1. rhombohedral BaSe2O6 (R3, rhombohedral): HSE06+D3(BJ) formation energy from the elements -1.1 eV atom⁻¹
2. rhombohedral ordered In0.5Ga0.5F3 (R-3, rhombohedral): LDA (remark: doubtful) harmonic average of the effective mass of holes over crystal directions 2.928 m0
3. rhombohedral SnPb6Te7 (R-3m, rhombohedral): r2SCAN theoretical Eg (direct) 0.902 eV
4. tetragonal Rh2IrYC (P4/mmm, tetragonal): PBEsol theoretical energy gap 0.0 eV
5. orthorhombic VHfGe2 (Imm2, orthorhombic): LDA volume per atom 17 Å³/atom
6. Pb4HgZnTe6 (P3m1): HSE06 theoretical Eg (direct) 1.213 eV
7. trigonal Ga2LaBaGe2 (P-3m1, trigonal): WC (remark: doubtful: it includes the strain energy of another functional's geometry) formation energy from the elements -0.7 eV atom⁻¹
8. rhombohedral Ga2InBAs4 (R3m, rhombohedral), (0001) biaxial strain, ε = -1.6%: r2SCAN strain along the (0001) plane normal 0.704 %